Simulation summary

Compound  Space group  Case  Functional  Remark  Result
CoFe2Ni  No. 47  -1% uniaxial strain along [010]  LDA  -  net moment 1.17 μB per atom
C2TaV  No. 123  -  MACE-MPA-0 (machine-learned potential)  -  bulk modulus 332 GPa
GeNiPtSi  No. 11  -  LDA  doubtful: it includes the strain energy of another functional's geometry  energy of formation -0.53 eV per atom
Mn  Fm-3m  -  r2SCAN  doubtful  density of states within about 0.2 eV of the Fermi level 1.322 states/eV per atom; mean Fermi velocity 4.303 10⁵ m/s
Al4P3As  Amm2  -  PET-OMAD-S (machine-learned potential)  -  lowest optical phonon at the zone centre (negative if imaginary) 76.62 cm⁻¹
IrLiO6Sr3  No. 167  -  PBE  -  density of states within about 0.4 eV of the Fermi level 0.360 states/eV per atom; spin polarisation near the Fermi level -62.37 %; largest spin moment on one atom 0.821 μB
Bi2Te2S  -  sheet  PBE  without LO-TO splitting  top optical phonon 217 cm⁻¹
ordered GeS0.5Se0.5  -  2D sheet  PBEsol  -  electron affinity 3.38 eV
ordered Ti0.5Hf0.5Si2  No. 22  -  PBE  -  density 6.139 g/cm³; mean distance to the nearest neighbour 2.594 Å; lattice constant a 4.941 Å; lattice constant b 8.474 Å; lattice constant c 8.752 Å; mean distance from the Hf site to its 10 nearest neighbours 2.757 Å
ordered TiPtSi0.5Ge0.5  No. 115  -  PBE  -  calculated band gap 0.89 eV
ordered CdS0.5Se0.5  No. 156  +0.5% uniaxial strain along [0001]  PBEsol  without LO-TO splitting  top optical phonon 263 cm⁻¹
GeO3Sn  No. 38  -  HSE06@PBE  -  calculated band gap 2.04 eV